Computed values

Calculations on Nb₂AlC (R3̄m) (+1.5% isotropic strain within the (0001) plane) with r²SCAN yield a lowest q = 0 optical phonon frequency ν_opt (minus sign if imaginary) of 161.2 cm⁻¹. With r²SCAN+D3(BJ)-ATM, we obtain for Al₄BP₅ (R3m) a hole effective mass (harmonic mean over directions) of 0.356 m_e. With M08-HX, we obtain for In3Al2AsSb4 (R3m) a theoretical Eg of 2.57 eV. Calculations on HgCdZn6Se8 (P-42m) with PET-OMat-S (machine-learned potential) yield a B0 of 52 GPa. With PET-MAD-S 1.6 (machine-learned potential), we obtain for Ga₂Al₄P₃Sb₃ (P3m1) a second-order elastic constant C44 of 29.48 GPa, a Poisson's ratio (Voigt–Reuss–Hill average) of 0.266, a calculated Vickers hardness (empirical relation) of 5.157 GPa, a vL (polycrystal) of 5.212 km s⁻¹, a speed of sound (shear waves, polycrystal) of 2.943 km s⁻¹ and a Debye temperature from elastic constants of 334.4 K. With LDA, we obtain for CaRh₂C₂ (Fddd) (remark: doubtful: it includes the strain energy of another functional's geometry) a formation energy of 0.03 eV per atom. Calculations on AlB₃N₂As₂ (Cmm2) with PBEsol yield a density of states within about 0.4 eV of the Fermi energy of 0.223 states/eV per atom and a highest phonon frequency at q = 0 for the cell used in the calculation of 847.5 cm⁻¹. Calculations on Rb₂NaInI₂Cl₂ (P2/m) with r²SCAN (remark: doubtful) yield a hole effective mass (harmonic mean over directions) of 1.650 m_e. With r²SCAN, we obtain for NaCaBN₂ (I4̄m2) a volume per atom of 17.7 Å3/atom. With PBEsol, we obtain for PtRh₂Al₄ (Cmmm) a density of states within about 0.2 eV of the Fermi energy of 0.328 states/eV per atom, a GH of 87.74 GPa, a polycrystalline Young's modulus (Hill) of 225.6 GPa, a Poisson's ratio (Voigt–Reuss–Hill average) of 0.286, a vL (polycrystal) of 5.989 km s⁻¹ and a speed of sound (shear waves, polycrystal) of 3.280 km s⁻¹. Calculations on SiGe (P4₃22) (uniaxial [001] strain of +2.4%) with r²SCAN yield a strain averaged over the two transverse directions of -0.605 %. Calculations on Ag₂CuIn (Pmmm) with r²SCAN yield a volume per atom of 16.9 Å3/atom. With HSE06, we obtain for La3Te2S (P-3m1) a second-order elastic constant C33 of 84.10 GPa, a second-order elastic constant C44 of 51.95 GPa, a Poisson's ratio (Voigt–Reuss–Hill average) of 0.313, a vL (polycrystal) of 4.042 km s⁻¹, a speed of sound (shear waves, polycrystal) of 2.108 km s⁻¹ and a Debye temperature from elastic constants of 224.5 K. Calculations on Al₂AsSb (Pmn2₁) (external pressure of 3 GPa) with r²SCAN yield a lowest q = 0 optical phonon frequency ν_opt (minus sign if imaginary) of 45.77 cm⁻¹, an isotropic average of the lattice thermal conductivity tensor at 300 K of 34.51 W/mK and a directionally averaged lattice thermal conductivity at 300 K without isotope scattering of 35.08 W/mK. Calculations on TaNbAgCl₁₂ (P1) with r²SCAN+D3(BJ)-ATM yield a volume per atom of 25.5 Å3/atom. With r²SCAN, we obtain for RbScC2S2O4 (P-1) a formation energy of -1.70 eV per atom. Calculations on Zn₃Al₃Sb₂AsSe₃ (Cm) with r²SCAN+D3(BJ)-ATM yield an electron band mass of 0.14 m_e. With MACE-MPA-0 (machine-learned potential), we obtain for Y4Ti4SiGe3 (I4mm) a volume per atom of 20.7 Å3/atom. Calculations on Zn₃Hg₃Se₂S₄ (Cm) with HSE06 yield an average distance from the Zn site to its 4 nearest neighbors of 2.425 angstrom. Calculations on CuSiSO₂ (Pmc2₁) (external pressure of 1 GPa) with PBEsol+D3 yield a density of states within about 0.2 eV of the Fermi energy of 0.456 states/eV per atom. With PET-OMat-S (machine-learned potential), we obtain for Li₅PS (P4/mmm) a second-order elastic constant C44 of 46.69 GPa, a Poisson's ratio (Voigt–Reuss–Hill average) of 0.157, a vL (polycrystal) of 7.288 km s⁻¹, a speed of sound (shear waves, polycrystal) of 4.649 km s⁻¹ and a Debye temperature from elastic constants of 629.3 K. Calculations on Cu3AsS4 (P-43m) (+3% biaxial strain in the (111) plane, other dimensions held) with r²SCAN+SOC yield a density of states within about 0.2 eV of the Fermi energy of 0.376 states/eV per atom, an energy relative to the unstrained structure of 17.73 meV atom⁻¹ and an avg. in-plane stress (+ = tension) of 4.780 GPa. With revTPSS, we obtain for La3As2S (P-3m1) a volume per atom of 27.9 Å3/atom. Calculations on ZrTaNiSi3 (Amm2) with LDA yield a formation energy of -0.54 eV per atom.